PBE gives an isolated sheet of WMoS2Te2 a me* of 0.62 m_e.